[r²SCAN+rVV10] α-cristobalite SiO₂(101) slab with 4.9 single Si–OH groups per square nanometer of surface, reaction O-Si(SiCl3)(OH)2* + H2O → O-Si(OH)3* + SiHCl3 (co-reactant's ligand exchange; following O-H* + Si2Cl6 → O-Si(SiCl3)Cl2* + HCl and then O-Si(SiCl3)Cl2* + H2O → O-Si(SiCl3)Cl(OH)* + HCl and then O-Si(SiCl3)Cl(OH)* + H2O → O-Si(SiCl3)(OH)2* + HCl; the grafted Si is bonded to one O of the surface; SiCl3 = trichlorosilyl), A_cell = 1.63 nm² (remark: not checked against measurements): energy change on reactant adsorption (adsorbed minus separated) = -0.78 eV, ΔE from infinitely separated reactants to infinitely separated products = -1.01 eV, E(separated products) − E(separated reactants) at the best site found = -1.23 eV, energy of the adsorbed products relative to the separated reactants, prior to desorption = -1.57 eV, E_des of the gas-phase product = 0.56 eV